compound & system & method & remark & shortest O–Si bond [angstrom] & d$_{max}$(O–Si) [angstrom] & surface–adsorbate O–Al bond length [angstrom] \\
\hline
dehydrated a-SiO$_{2}$ (strained, exposed Si sites, 1.4 free OH nm⁻²) & surface O atom (bonded to 2 Si, and to Al of the adsorbate; 1.9 Å below the adsorbate-free surface's top heavy atom) beside reacted AlMe3 (split into C2H6Al (on O) and CH3 (on Si)), at a coverage of 0.69/nm² & r2SCAN+rVV10 & one small patch, and a learned potential made the glass; the surface is metastable, as it has a lower form; other products may be lower & 1.71 & 1.72 & 2.11 \\